{"compound": "orthorhombic Sc2ZrRh3Ge3", "space_group": "Amm2, No. 38", "method": "r²SCAN", "CIELAB lightness": 74, "color coordinate a*": 2, "CIELAB b*": -3, "chroma in the CIE L*a*b* colour space": 4}
{"compound": "cubic Gd2AgHg", "space_group": "Fm-3m, No. 225", "method": "r²SCAN", "CIELAB lightness": 75, "color coordinate a*": -7, "CIELAB b*": 7, "chroma in the CIE L*a*b* colour space": 10}
{"compound": "orthorhombic Y3Ag5Zn6", "space_group": "Immm, No. 71", "method": "r²SCAN", "CIELAB lightness": 84, "color coordinate a*": 2, "CIELAB b*": 6, "chroma in the CIE L*a*b* colour space": 6}
{"compound": "tetragonal IrCuIn4", "space_group": "P4/mmm, No. 123", "method": "r²SCAN", "CIELAB lightness": 79, "color coordinate a*": 7, "CIELAB b*": 3, "chroma in the CIE L*a*b* colour space": 8}
{"compound": "orthorhombic La2Rh2Pd", "space_group": "Immm, No. 71", "method": "r²SCAN", "CIELAB lightness": 79, "color coordinate a*": 1, "CIELAB b*": 0.00, "chroma in the CIE L*a*b* colour space": 1}
{"compound": "orthorhombic Pd8CuSi2", "space_group": "Immm, No. 71", "method": "r²SCAN", "CIELAB lightness": 82, "color coordinate a*": 1, "CIELAB b*": 4, "chroma in the CIE L*a*b* colour space": 4}
{"compound": "monoclinic La6AsP3Se2", "space_group": "C2/m, No. 12", "method": "r2SCAN+rVV10", "CIELAB lightness": 60, "color coordinate a*": -3, "CIELAB b*": -2, "chroma in the CIE L*a*b* colour space": 4}
{"compound": "rhombohedral YCmO4", "space_group": "R-3m, No. 166", "method": "r²SCAN", "CIELAB lightness": 59, "color coordinate a*": 0.00, "CIELAB b*": 25, "chroma in the CIE L*a*b* colour space": 25}
{"compound": "orthorhombic Ir2AuZn8", "space_group": "Cmmm, No. 65", "method": "r²SCAN", "CIELAB lightness": 80, "color coordinate a*": 0.00, "CIELAB b*": 10, "chroma in the CIE L*a*b* colour space": 10}
{"compound": "tetragonal YAu4Al8Si", "space_group": "I4/mmm, No. 139", "method": "r²SCAN", "CIELAB lightness": 72, "color coordinate a*": 3, "CIELAB b*": -2, "chroma in the CIE L*a*b* colour space": 4}
{"compound": "tetragonal Zr4Cu", "space_group": "I4/m, No. 87", "method": "r²SCAN", "CIELAB lightness": 79, "color coordinate a*": 2, "CIELAB b*": -1, "chroma in the CIE L*a*b* colour space": 2}
{"compound": "monoclinic Ba2Ru2P2N", "space_group": "C2/m, No. 12", "method": "r²SCAN", "CIELAB lightness": 70, "color coordinate a*": 3, "CIELAB b*": 1, "chroma in the CIE L*a*b* colour space": 3}